HSE predicts that Cs3BS3 (space group R-3c) has a theoretical electronic band gap of 3.1 eV.